At the PBE0-D3(BJ)//ωB97X-D3(BJ) level, SiHCl3(g) + Si(CH3)3(N(CH3)2)(g) → SiCl3N(CH3)2(g) + SiH(CH3)3(g) (remark: not checked against measurements) shows a reaction enthalpy ΔHr (298 K) of -20.6 kJ mol⁻¹.

According to ωB97M-V//ωB97X-D3(BJ), the vapor-phase protonolysis of Ir(acac)(cod) with HCOOH, yielding Ir(HCOO)(cod) + 4-hydroxypent-3-en-2-one (Hacac: acetylacetone (enol), acac: acetylacetonate, cod: 1,5-cyclooctadiene) (remark: this method missed its lab check on transition metals' reaction enthalpies) has a reaction enthalpy ΔHr (298 K) of 49.9 kJ mol⁻¹, a molar Gibbs energy change on reaction at 100 °C and a pressure of 1 bar of 42.9 kJ mol⁻¹, a molar Gibbs energy change on reaction at 200 °C and a pressure of 1 bar of 40.6 kJ mol⁻¹, a molar Gibbs energy change on reaction at 300 °C and a pressure of 1 bar of 38.3 kJ mol⁻¹ and a molar Gibbs energy change on reaction at 400 °C and a pressure of 1 bar of 36.0 kJ mol⁻¹.

At the CCSD(T)//ωB97X-D3(BJ) level, the formation of WOF3 and GeH3F from WOF4 and GeH3 via gas-phase abstraction (remark: the same calculation in ωB97M-V missed its lab check on transition metals' reaction enthalpies; strong spin-orbit coupling is left out) shows a reaction enthalpy ΔHr (298 K) of 10.1 kJ mol⁻¹.

According to CCSD(T)//ωB97X-D3(BJ), gas-phase ligand exchange between WH3F3 and BH3 to form WH4F2 and BH2F (remark: not checked against measurements) has a reaction enthalpy ΔHr (298 K) of -26.6 kJ mol⁻¹.

At the PW6B95-D3(BJ)//ωB97X-D3(BJ) level, the formation of Ga(CH3CH)(C2H5)2 and CH4 from Ga(C2H5)3 and CH3 via gas-phase abstraction shows a reaction enthalpy ΔHr (298 K) of -52.5 kJ mol⁻¹.

At the ωB97M-V//ωB97X-D3(BJ) level, the insertion reaction WO2Cl2 + SiHCl → WO2(SiHCl2)Cl in the gas phase (remark: this method missed its lab check on transition metals' reaction enthalpies) shows a reaction enthalpy ΔHr (298 K) of -156.6 kJ mol⁻¹, a molar Gibbs energy change on reaction at 100 °C and a pressure of 1 bar of -95.2 kJ mol⁻¹, a molar Gibbs energy change on reaction at 200 °C and a pressure of 1 bar of -77.7 kJ mol⁻¹, a molar Gibbs energy change on reaction at 300 °C and a pressure of 1 bar of -60.1 kJ mol⁻¹ and a molar Gibbs energy change on reaction at 400 °C and a pressure of 1 bar of -42.5 kJ mol⁻¹.

At the CCSD(T)//ωB97X-D3(BJ) level, gas-phase ligand exchange between IrCl3 and SiH(CH3)3 to form IrHCl2 and SiCl(CH3)3 (remark: not checked against measurements; a large T1 diagnostic; strong spin-orbit coupling is left out) shows a reaction enthalpy ΔHr (298 K) of -135.6 kJ mol⁻¹.

At the PBE0-D3(BJ)//ωB97X-D3(BJ) level, the gas-phase protolysis Ru(acac)2(CO)2 + H2O2 → Ru(acac)(OOH)(CO)2 + Hacac (Hacac: acetylacetone (enol), acac: acetylacetonate) (remark: the same calculation in ωB97M-V missed its lab check on transition metals' reaction enthalpies) shows a reaction enthalpy ΔHr (298 K) of 81.9 kJ mol⁻¹.

According to PW6B95-D3(BJ)//ωB97X-D3(BJ), the gas-phase ligand exchange Sn(CH3)3Cl + Al(CH3)3 → Sn(CH3)4 + Al(CH3)2Cl (remark: not checked against measurements) has a reaction enthalpy ΔHr (298 K) of -41.9 kJ mol⁻¹.

According to r2SCAN-D4//ωB97X-D3(BJ), the gas-phase reaction Si(CH3)4 + CH3CH2OH → Si(CH3)3(OCH2CH3) + CH4 has a reaction enthalpy ΔHr (298 K) of -111.9 kJ mol⁻¹.

At the ωB97M-V//ωB97X-D3(BJ) level, gas-phase ligand exchange between SiH2I2 and BBr3 to form SiHBrI2 and BHBr2 (remark: not checked against measurements) shows a reaction enthalpy ΔHr (298 K) of -22.4 kJ mol⁻¹, a molar Gibbs energy change on reaction at 100 °C and a pressure of 1 bar of -27.1 kJ mol⁻¹, a molar Gibbs energy change on reaction at 200 °C and a pressure of 1 bar of -28.0 kJ mol⁻¹, a molar Gibbs energy change on reaction at 300 °C and a pressure of 1 bar of -28.9 kJ mol⁻¹ and a molar Gibbs energy change on reaction at 400 °C and a pressure of 1 bar of -29.7 kJ mol⁻¹.

At the PW6B95-D3(BJ)//ωB97X-D3(BJ) level, the gas-phase reaction WO2Cl2 + CH3SH → WO2(CH3S)Cl + HCl (remark: the same calculation in ωB97M-V missed its lab check on transition metals' reaction enthalpies) shows a reaction enthalpy ΔHr (298 K) of 20.2 kJ mol⁻¹.

At the ωB97M-V//ωB97X-D3(BJ) level, the gas-phase protolysis Sn(NH2)2Cl2 + NH3 → Sn(NH2)3Cl + HCl shows a reaction enthalpy ΔHr (298 K) of 80.7 kJ mol⁻¹, a molar Gibbs energy change on reaction at 100 °C and a pressure of 1 bar of 82.1 kJ mol⁻¹, a molar Gibbs energy change on reaction at 200 °C and a pressure of 1 bar of 82.4 kJ mol⁻¹, a molar Gibbs energy change on reaction at 300 °C and a pressure of 1 bar of 82.5 kJ mol⁻¹ and a molar Gibbs energy change on reaction at 400 °C and a pressure of 1 bar of 82.5 kJ mol⁻¹.

According to r2SCAN-D4//ωB97X-D3(BJ), the abstraction reaction Co(TMEDA)Cl2 + Cl -> Co(CH3N(CH2)CH2CH2N(CH3)CH3)Cl2 + HCl (gas phase) (tmeda: tetramethylethylenediamine) (remark: the same calculation in ωB97M-V missed its lab check on transition metals' reaction enthalpies; spin-contaminated) has a reaction enthalpy ΔHr (298 K) of -116.3 kJ mol⁻¹.

At the r2SCAN-D4//ωB97X-D3(BJ) level, the gas-phase reaction ReF6 + CH3OH → Re(CH3O)F5 + HF (remark: the same calculation in ωB97M-V missed its lab check on transition metals' reaction enthalpies; strong spin-orbit coupling is left out) shows a reaction enthalpy ΔHr (298 K) of -41.8 kJ mol⁻¹.

At the PW6B95-D3(BJ)//ωB97X-D3(BJ) level, the gas-phase protolysis MoF5I + HI → MoF4I2 + HF (remark: the same calculation in ωB97M-V missed its lab check on transition metals' reaction enthalpies) shows a reaction enthalpy ΔHr (298 K) of 4.1 kJ mol⁻¹.